Simulation summary

At the r²SCAN level, defect chalcopyrite zinc gallium telluride shows a net magnetization of 0.00 Bohr magnetons per atom.
According to r2SCANh, half-Heusler TaRuSb has a net magnetization of 0.00 Bohr magnetons per atom.
At the r2SCAN+rVV10 level, TbSb3Te6 (space group P21/m) (remark: 4f moments left out) shows a net magnetization of 0.00 Bohr magnetons per atom.
At the r²SCAN level, LaScPd2Ge2 (space group P-3m1) shows a net magnetization of 0.00 Bohr magnetons per atom.
According to r²SCAN, Ba3Al2Ge3 (space group Cmcm) has a net magnetization of 0.00 Bohr magnetons per atom.
According to r²SCAN, Fe5Zn4 (space group I4/mmm) has a net magnetization of 1.44 Bohr magnetons per atom.
At the r²SCAN level, Lu2RuAl4Ge2 (space group I4/mmm) shows a net magnetization of 0.00 Bohr magnetons per atom.
According to r²SCAN, AgIr2O6 (space group P-31m) has a net magnetization of 0.00 Bohr magnetons per atom.
At the r²SCAN level, MoRu4Al3 (space group P4/mmm) shows a net magnetization of 0.00 Bohr magnetons per atom.
According to r²SCAN, Ba2CdTe3 (space group Pnma) has a net magnetization of 0.00 Bohr magnetons per atom.
At the B3LYP level, La7YAg8O16 (space group R-3m) shows a net magnetization of 0.00 Bohr magnetons per atom.
At the r2SCAN+rVV10 level, CaGaP (space group Pnma) shows a net magnetization of 0.00 Bohr magnetons per atom.